{"formula": "ZnSc₃O", "sg": "Cmcm", "xc": "vdW-DF2", "remark": "doubtful: it includes the strain energy of another functional's geometry", "formation energy from the elements [eV per atom]": -1.47}
{"formula": "InCoMn₂", "sg": "F4̄3m", "xc": "MACE-MPA-0 (machine-learned potential)", "formation energy from the elements [eV per atom]": 0.16}
{"formula": "HfTe", "sg": "P63/mmc", "xc": "PET-OMat-S (machine-learned potential)", "formation energy from the elements [eV per atom]": -0.56}
{"formula": "GaTi₅", "sg": "Cmmm", "xc": "PBEsol", "formation energy from the elements [eV per atom]": -0.21}
{"formula": "In₈Cu₂AuPd", "sg": "I4/mmm", "xc": "optB86b-vdW", "remark": "doubtful: it includes the strain energy of another functional's geometry", "formation energy from the elements [eV per atom]": -0.14}
{"formula": "Pt₂ZrSi₃", "sg": "I4/mmm", "xc": "r²SCAN", "formation energy from the elements [eV per atom]": -0.79}
{"formula": "SrGeF", "sg": "R3̄m", "xc": "SevenNet-l3i5 (machine-learned potential)", "formation energy from the elements [eV per atom]": -2.21}
{"formula": "CdCaSr₄", "sg": "P4/mmm", "xc": "r²SCAN", "formation energy from the elements [eV per atom]": -0.11}
{"formula": "Ga4N2AsSb", "sg": "P-4m2", "xc": "HSE06", "remark": "doubtful: it includes the strain energy of another functional's geometry", "formation energy from the elements [eV per atom]": -0.02}
{"formula": "Be4CdTe5", "sg": "P3m1", "xc": "r²SCAN", "formation energy from the elements [eV per atom]": -0.42}
{"formula": "Y5AgIn4", "sg": "P4/mmm", "xc": "r²SCAN", "formation energy from the elements [eV per atom]": -0.58}
{"formula": "Ga₅NAs₃Bi", "sg": "R3m", "xc": "PET-OMat-S (machine-learned potential)", "formation energy from the elements [eV per atom]": -0.04}
{"formula": "Al₃Ru₂La₃", "sg": "C2/m", "xc": "HSE06", "remark": "doubtful: it includes the strain energy of another functional's geometry", "formation energy from the elements [eV per atom]": -0.52}
{"formula": "HgPdCs₂Br₆", "sg": "I4/mmm", "xc": "LAK", "formation energy from the elements [eV per atom]": -1.31}
{"formula": "Sn₇Si₂C₃", "sg": "P3m1", "xc": "PBEsol", "formation energy from the elements [eV per atom]": 0.49}
{"formula": "Cd₂Hg₂S₂TeSe", "sg": "P4/mmm", "xc": "r²SCAN", "formation energy from the elements [eV per atom]": -0.28}